We ran transition-state theory on HSE06-D3(BJ)//r²SCAN+rVV10 on the reaction PH3(g) → PH2* + H* (dissociative adsorption) at the two atoms of the upper terrace's last dimer (bare Si and bare Si) on otherwise H-terminated Si(001)-(2×1) with rebonded SB steps (surface cell area 4.73 nm²) (remark: r2SCAN+rVV10 missed its lab check on barriers) and found that its log10(rate/s⁻¹) per free site from the gas at 1 Torr, 600 °C is 4.6, its log10(rate/s⁻¹) per free site from the gas at 1 Torr, 800 °C is 4.2, its log10(rate/s⁻¹) per free site from the gas at 1 Torr, 1000 °C is 4.0, its common logarithm of the rate constant in s⁻¹ for the adsorbed reactant to cross the barrier at 400 °C is 8.8, its common logarithm of the rate constant in s⁻¹ for the adsorbed reactant to cross the barrier at 600 °C is 9.6 and its common logarithm of the rate constant in s⁻¹ for the adsorbed reactant to cross the barrier at 800 °C is 10.2.